DFT results

* Zr3P (P42/n), (130) surface: r2SCAN work function 3.43 eV
* SrPd5 (P6/mmm), (30-31) surface plane: r²SCAN+rVV10 work function 4.13 eV
* τ-MnAl, (201) surface plane: r2SCAN work function 4.28 eV
* V6CoNi (Pm-3), (201) surface plane, spin polarisation off: r2SCAN work function 4.19 eV